DFT results

| formula | symmetry | system | experiment | theory | remark | result |
|---|---|---|---|---|---|---|
| RuNiCuAl2 | I4mm | - | - | MACE-MPA-0 (machine-learned potential) | - | bulk modulus K 150 GPa |
| ZnSiO3 | Imm2 | -3% uniaxial strain along [010] | unstrained ZnSiO3 (amorphous): density 3.86 g/cm³ (glass) | DFT (PBE) | - | unit-cell parameter a 2.791 Å; lattice parameter b 10.69 Å; lattice parameter c 5.957 Å; D_calc 5.285 g/cm3; average distance from each atom to its closest neighbor 1.838 Å; shortest Zn–neighbor distance in the first coordination shell 1.993 Å |
| TaNbSi4 | P2 | - | - | PET-MAD-S 1.6 (machine-learned potential) | - | frequency of the lowest Γ-point optical mode (negative values denote imaginary frequencies) 124.7 cm^-1 |
| Na2HCl | R-3m | +1% biaxial strain in the (10-10) plane | - | DFT (PBE) | without LO-TO splitting | highest phonon wavenumber at q = 0 (without LO–TO splitting) 644 cm^-1 |
| Mn2P | P-62m | ferromagnetically ordered | - | DFT (PBEsol) | - | formation energy -0.6 eV per atom |
| Nb2Se2STe | - | 2D sheet, +2% in-plane uniaxial strain perpendicular to the shortest lattice vector, other dimensions fixed | - | DFT (PBE) | - | density of states N(E) averaged over approximately EF ± 0.2 eV 0.839 states/eV per atom; elastic strain energy 3.758 meV atom⁻¹; uniaxial stress (tension positive) 1.690 N/m |
| Y2HfGeO7 | Cm | +1.6% uniaxial strain along [010] | - | DFT (PBEsol) | without LO-TO splitting | highest phonon wavenumber at q = 0 (without LO–TO splitting) 891 cm^-1 |
| Cd3HgTe4 | Pm | - | - | DFT (PBE) | - | unit-cell parameter a 7.657 Å; lattice parameter b 4.674 Å; lattice parameter c 8.073 Å; D_calc 6.026 g/cm3; average distance from each atom to its closest neighbor 2.858 Å; conventional unit cell angle β 90.00 degrees |
| YScInN3 | P3m1 | - | - | DFT (PBEsol) | - | electron effective mass m* 0.46 m_e |
| Hf2TaNbN4 | P-6m2 | - | - | r2SCAN meta-GGA | - | V/N 11 Å^3/atom |
| VMo2GeSi5 | Cm | - | - | revTPSS | doubtful: it includes the strain energy of another functional's geometry | formation energy -0.6 eV per atom |
| LaNiGa2 | Cmmm | at 9 GPa | - | rSCAN | - | density of states N(E) averaged over approximately EF ± 0.2 eV 0.642 states/eV per atom |